First-principles data

Na2TaNbO6 in R3, at 4 GPa | r²SCAN | electron effective mass m* 0.72 m_e
PdNiGe2 in P21/m | GGA-PBEsol | shortest Pd–X distance (X in the first shell) 2.488 angstrom | first-shell Pd bond distance (max.) 2.905 angstrom
Hf4SSe6Te in P3m1, uniaxial [1-100] strain of +1.5% | PBE+D3(BJ) (remark: doubtful) | DOS within ~0.4 eV of EF 0.132 states/eV per atom
NaLiCl2 in P4/mmm, -1.5% biaxial strain in the (001) plane | PET-MAD-S 1.6 (machine-learned potential) | strain energy 2.071 meV atom⁻¹ | mean in-plane normal stress in the tension-positive convention -1.170 GPa
β-Nb2N | GGA-PBE | DOS within ~0.2 eV of EF 0.388 states/eV per atom
CrPC in R-3m, under 1 GPa | vdW-DF-cx | computed E_gap 0.0 eV
MgTiGeO5 in Amm2 | GGA-PBEsol | electron effective mass m* 1.03 m_e
Y2GaSn2Sb in Amm2 | PET-OMAD-S (machine-learned potential) | Hill shear modulus 23.54 GPa | Young's modulus E in the Hill approximation 62.95 GPa | Poisson's ratio from the Hill-averaged bulk and shear moduli 0.337 | vL (polycrystal) 3.748 km/s | vt (polycrystal) 1.859 km/s | elastic Debye temperature θD 213.4 K
GeSi5C5Sn in P3m1 | rev-vdW-DF2 | formation enthalpy -0.1 eV/atom
PbSnHfZrO6 in F-43m | SevenNet-0 (machine-learned potential) | formation enthalpy -2.4 eV/atom
Ba2RuSnO6 in C2/m, at the lattice parameters of Sr2RuSnO6 | GGA-PBEsol | DOS within ~0.2 eV of EF 0.420 states/eV per atom | near-EF spin polarization -93.69 % | maximum spin magnetic moment on a single atom 1.328 Bohr magnetons
AlSe, isolated sheet, uniaxial strain of +0.75% parallel to the shortest primitive vector | GGA-PBEsol | direction-averaged hole mass mh (harmonic mean) 0.758 m_e | strain energy 0.248 meV atom⁻¹ | 2D uniaxial stress σ (positive in tension) 0.315 N/m